According to WC, a neutral W vacancy in a sheet of WSe2 (36-atom cell, W-rich) (remark: doubtful: it includes the strain energy of another functional's geometry) has an E$_{f}$ of 5.45 eV.
According to SevenNet-0 (machine-learned potential), neutral Sc on the La site in La$_{2}$ScAlO$_{6}$ (lanthanum scandium aluminum oxide) (R$\bar{3}$) (30 atoms per supercell, pure elements as reference) has an E$_{f}$ of 0.94 eV.
According to r²SCAN, a neutral Ge vacancy in dicalcium germanide (Fm$\bar{3}$m) (Ge-rich case, periodic cell with 48 atoms) has an E$_{f}$ of 3.40 eV.
At the LAK level, neutral Sn on the Ge site (site 1 of 2) in SnGeSiN$_{4}$ (Pm) (28 atoms per supercell, pure elements as reference) (remark: doubtful: it includes the strain energy of another functional's geometry) shows an E$_{f}$ of 1.13 eV.